{"formula": "Sb_Ti-doped cubic SrTiO3 (Pm-3m) at 12.5% Ti-site occupancy (2.1×10^21 cm^-3)", "case": "neutral dopants in a periodic supercell, undoped r2SCAN lattice parameters, without SOC", "xc": "HSE06 on r2SCAN geometries", "remark": "not checked against measurements; forms that distort the whole host were lower", "ΔE of the lowest split CBM level (doped minus undoped) [eV]": 0.104, "fraction of conduction-band-edge spectral weight in the lowest of the split levels [%]": 69, "shift with doping of the next-to-lowest level of the split conduction band minimum (CBM) [eV]": 0.606, "CB-edge spectral weight in the 2nd-lowest split level [%]": 23}